[LDA on r2SCAN+rVV10 geometries] Mo/o-Hf0.5Zr0.5O2/Mo stack in short circuit ((001)-oriented Pca2_1 film, (110)-oriented metal), bcc molybdenum constrained to the film's in-plane cell, ordered alloy 8 cationic layers thick, one domain, sharp interfaces, 1/6 surplus oxygen per outer-layer cation on the top-electrode side, polarization defined against cubic fluorite and pointing to that side (remark: not checked against measurements; includes any change in the interface's reconstruction): formation energy of the O-rich interface from the stoichiometric one, referenced to O2 at 0 K without correction = -4.72 eV per O added